Compound; Case; Theory; Remark; Result
the reaction Ru(CH2C(CH)CH2)(cymene)* → Ru(cymene)* + CH2C(CH)CH2* on Ru(0001); cymene: p-cymene; harmonic transition-state theory on RPBE//rev-vdW-DF2; -; "log₁₀ of the forward rate constant k_f (s⁻¹) at 200 °C 9.2; log₁₀ of the forward rate constant k_f (s⁻¹) at 300 °C 9.9; log₁₀ of the forward rate constant k_f (s⁻¹) at 400 °C 10.3; base-10 logarithm of the per-site reverse rate constant in s⁻¹ at 300 °C and unit coverages 8.6"
cyclo[C(CH2)CHCHCHCH]* + * → cyclo[C(CH)CHCHCHCH]* + H* over Rh(211); -; harmonic transition-state theory on r²SCAN+rVV10//rev-vdW-DF2; "the same calculation in rev-vdW-DF2 missed its lab check on barriers; the slab's lower magnetic state isn't used"; "log₁₀ of the forward rate constant k_f (s⁻¹) at 200 °C 6.0; log₁₀ of the forward rate constant k_f (s⁻¹) at 300 °C 7.2; log₁₀ of the forward rate constant k_f (s⁻¹) at 400 °C 8.0; base-10 logarithm of the per-site reverse rate constant in s⁻¹ at 300 °C and unit coverages 7.9; log10 of the probability of reaction per surface impingement from the gas at 300 °C 0.0"
decomposition of surface-bound MoOCl2 to surface-bound MoOCl and chlorine adatom on Mo(110); -; harmonic transition-state theory on r²SCAN+rVV10//rev-vdW-DF2; the same calculation in rev-vdW-DF2 missed its lab check on barriers; "log₁₀ of the forward rate constant k_f (s⁻¹) at 200 °C 11.7; log₁₀ of the forward rate constant k_f (s⁻¹) at 300 °C 11.8; log₁₀ of the forward rate constant k_f (s⁻¹) at 400 °C 11.9; base-10 logarithm of the per-site reverse rate constant in s⁻¹ at 300 °C and unit coverages 5.9"
the reaction Ir(Cp)* → Ir(cyclo[CCHCHCHCH])* + H* on Ir(111); -; harmonic transition-state theory on rev-vdW-DF2; this method missed its lab check on barriers; "log₁₀ of the forward rate constant k_f (s⁻¹) at 200 °C -1.8; log₁₀ of the forward rate constant k_f (s⁻¹) at 300 °C 0.7; log₁₀ of the forward rate constant k_f (s⁻¹) at 400 °C 2.4; base-10 logarithm of the per-site reverse rate constant in s⁻¹ at 300 °C and unit coverages 6.3"